Computed values

Formula & Case & Method & Isotropic ¹⁴N hyperfine coupling a [MHz] & Axial ¹⁴N hyperfine coupling b (A∥ = a + 2b) [MHz] & Quadrupole coupling eQVzz/h of ¹⁴N [MHz] & Net spin on the atom (in its Voronoi cell) [electrons] \\
\hline
sinoite (disilicon dinitride oxide) & v$_\text{O}$–v$_\text{Si}$ pair, charge -1, spin 1/2, about C1 symmetry, nucleus: N with 2 Si at 1.69 Å, with the most spin & DD-PBE0 on HSE06 geometries & 51.9 & 37.5 & 5.27 & 0.807 \\
β-silicon nitride & Mg$_\text{Si}$ defect, charge 0, spin 1, about Cs symmetry, nucleus: N with 3 Si at 1.74 to 1.77 Å, 2.84 Å from the atom with the most spin, mean of 2 alike & DD-PBE0 on HSE06 geometries & 3.08 & 2.49 & -1.49 & 0.086 \\